Formula  Space group  Case  Method  Remark  Result
self-standing TiO₂(100) film of 6 cationic layers derived from the bulk brookite structure  -  indexing cell: 9.2 × 5.4 × 5.1 Å, adsorbate: O (as peroxide), coverage per face: 1 O per 28 Å² cell  LDA on r2SCAN+rVV10 geometries  not checked against measurements  surface energy per unit area (mean of both faces, relative to the crystal and free O2 at 0 K) 1.20 J/m^2; ΔE_rxn for bare film + O₂ → surface peroxide, per O added (negative if exothermic) -0.015 eV; magnitude of the vacuum-level offset between the two faces 0.01 eV
bare W(110)  -  dichlorobis(cyclopentadienyl)hafnium adsorbed on a full inhibitor layer of (dimethylamino)trimethylsilane (bound by SiMe3(NMe2) → SiC5H14N* + ½ H2; 2.0 per nm²), less one molecule per cell,, 1.48 nm² cell  optB88-vdW//r2SCAN+rVV10  not checked against measurements  energy of molecular adsorption, with negative values meaning bound -1.70 eV
clean Ru(0001) surface  -  surface Ru atom (bonded to 9 Ru, and to 2 C of the adsorbate; 0.1 Å above the adsorbate-free surface's top heavy atom; one of 2 alike) beside intact adsorbed 3-hexyne, areal coverage of 0.99 per square nanometer  RPBE ΔSCF on r2SCAN+rVV10 geometries  its lab check passed, but had no case like this  Ru 3d5/2 XPS peak position on a Fermi-referenced binding-energy scale calibrated with one measured line 279.84 eV; ΔBE(Ru 3d5/2) vs. the substrate peak -0.16 eV
CHCHCHCHCH on the silicon-terminated (021) surface of C49-phase TiSi₂ (lattice parameters a < c < b)  -  -  optB88-vdW//rev-vdW-DF2  the same calculation in rev-vdW-DF2 missed its lab check  energy of formation from CH₄(g) and H₂(g) 5.11 eV
CH₂CH on Si-terminated tetragonal WSi₂(112)  -  -  rev-vdW-DF2  -  nearest-neighbour C_ads–Si_surf distance 1.92 Å; maximum C–H bond distance in the adsorbate 1.11 Å; C–C bond length in the adsorbate 1.52 Å
ferroelectric Pca2_1 HfO₂(001) film sandwiched between Nb-terminated NbN(111) electrodes under short-circuit conditions  -  8 cation layers, rock-salt NbN strained to match the film, abrupt interfaces, single domain, polarization referenced to cubic fluorite  r2SCAN+rVV10  the same calculation in HSE06 missed its lab check  electron barrier height for polarization directed away from the interface 1.40 eV; Φ_n (P pointing toward the interface) 2.04 eV; E_F − E_V at the interface that the polarisation points away from 3.61 eV; Schottky barrier for holes Φ_Bp (P toward the contact) 2.97 eV
an extra O atom in amorphous Ta50C25N25  -  mean over cells  r²SCAN  not checked against measurements; a saddle's energy may be too low, if the glass itself settled; a learned potential made the glass  zero-point correction to the activation energy of permeation (from triplet O2 gas) 0.02 eV
Mo₅Si₃  No. 140  V_Si, Si on Wyckoff site 8h  r²SCAN  -  Ω_rel (supercell size: 192 sites) -5.1 Å^3; minimum distance between the vacant lattice site and Mo 2.47 Å
H-Si(111) surface with each top Si atom singly terminated  -  etch step (*Si)SiH3 + HF(g) + H2O(g) → *SiH + H2O(g) + SiH3F(g) (HF breaking the last Si-Si back bond, with H2O as the proton's relay), simulation cell of 1.15 nm²  r2SCAN+rVV10  its k-points omit Γ, so the gap may be too wide  calculated energy gap E_g of the thin slab with its surface states prior to the reaction 1.43 eV; calculated transition-state bandgap of the thin slab with surface states 1.42 eV; calculated thin-slab band gap including surface states after the reaction step and removal of any gaseous product 1.43 eV
charge-compensated Gd-doped tetragonal ZrO₂ (P42/nmc) with Gd on 12.5% of cation sites and vacancies on 3.12% of O sites  -  zero pressure, one Zr₂₈Gd₄O₆₂ SQS  GGA-PBEsol  not checked against measurements  min(a_pc, b_pc, c_pc) 5.124 Å; intermediate edge length of the pseudocubic cell 5.125 Å; longest pseudocubic lattice constant 5.150 Å
phosphosilicate glass with one P to eight Si (modelled as Si32P4O74)  -  reaction P=O + NH3 → P(NH2)-OH of one molecule with one P=O bond, at one 1.45 Å bond picked as typical, with the attacked P bonded to 4 O, and the double bond's O to 1 P, at the transition state  r2SCAN+rVV10  the glass is a bond-switching model  attacked-P Bader charge 3.70 e; Bader net atomic charge q(O) of the double-bond oxygen -1.40 e; Bader charge of the molecule-derived N -1.41 e; atoms-in-molecules (AIM) net charge of the transferred hydrogen 0.57 e
FSG (SiOF) with 7 at.% F (modeled as Si₃₆F₈O₆₈)  -  one Ne atom, at rest in the lowest-energy site of one cell, centered 3.12 Å from the nearest atom of the pristine glass, shortest contact Ne–F 3.14 Å  r2SCAN+rVV10  the glass is a bond-switching model  neon partial charge from Bader analysis -0.01 e; maximum displacement d_max of any glass atom 0.03 Å; E_strain (glass) 0.00 eV